Calculated properties

Na4SnGe2S6 (#5) | r2SCAN | splitting of the top two valence bands: 0.68 eV
C13H16AgBrN2 (#2) | r2SCAN+rVV10 | splitting of the top two valence bands: 0.44 eV
C9H11NO4S (#4) | r2SCAN+rVV10 | splitting of the top two valence bands: 0.00 eV
Mg2Te2O7 (#8) | r2SCAN | splitting of the top two valence bands: 0.16 eV